Calculated properties

crystal	symmetry	case	method	result
LaCuGa2Al	Imm2, no. 44	-	PBEsol	lowest zone-center optical phonon frequency (negative if imaginary) 86.62 cm^-1; electron-phonon interaction constant lambda 0.283; electron mean free path λ (300 K) 12.88 nm
Sc3Se2S	Immm, no. 71	under uniaxial strain of +2% in the [001] direction	MS0	atomic volume 20 Å^3/atom
MgRuGa	I4mm, no. 107	-	optB88-vdW	calculated band gap 0.0 eV
CdAl2GeSbAs3	Cm	-	HSE06	atomic volume 25 Å^3/atom
ordered Ga0.75Al0.25As0.5Sb0.5	Pmm2, no. 25	(100) biaxial strain, ε = -0.8%	LDA	total energy per atom referenced to zero strain 1.462 meV/atom; mean in-plane stress (negative in compression) -1.103 GPa
BaMg2AsSb	P3m1	-	PBEsol+D3	atomic volume 28 Å^3/atom
BaSrZnTeO6	F-43m, no. 216	-	SevenNet-0 (machine-learned potential)	G_VRH 49.43 GPa; aggregate Young's modulus Y (VRH) 129.7 GPa; elastic constant C11 154.3 GPa; elastic constant C12 95.62 GPa; elastic constant C44 70.12 GPa; νH 0.312
ordered Ga0.2Al0.8N	R3m, no. 160	-	r2SCAN	calculated minimum vertical band gap 3.759 eV